DFT results

compound & system & theory & remark & result \\
\hline
SiO2 on the polar faces of 4H-SiC (model 4) & O atom (bonded to 2 Si at 1.64 Å with an angle of 131°; 3.1 Å from the defect's centre; 0.9 Å into the amorphous SiO2 from the interface at the Si face (0001) of 4H-SiC) at a regular C-C bond with added H (charge 0; spin moment 1 μB; 1.0 Å into the 4H-SiC from the interface at the Si face (0001) of 4H-SiC) in a stack & HSE06 ΔSCF & atoms' shifts narrowly missed their lab check; one small model of the interface; the mean of any spin-split line; the passivant doesn't stay bonded at the defect; the named bond stays whole, and another breaks & XPS binding-energy shift of O 1s from the same atom's defect-free value 0.05 eV \\
non-crystalline In–Ga–Zn oxide with [In]:[Ga]:[Zn] = 5:1:3 & O atom (neighbours Ga at 1.82 Å (which has 4 O), In at 2.18 Å (6 O), In at 2.21 Å (6 O); 2.76 Å from the defect) at an O vacancy (charge 0; the missing O was bonded to 2 In and 1 Zn; nearest metals In at 1.4 Å, In at 2.1 Å, Zn at 2.2 Å, In at 3.2 Å and Zn at 3.3 Å) & LAK ΔSCF on r²SCAN geometries & not checked against measurements; a learned potential made the glass & O 1s core-level shift (CLS) from the mean O binding energy in the pristine film 0.21 eV \\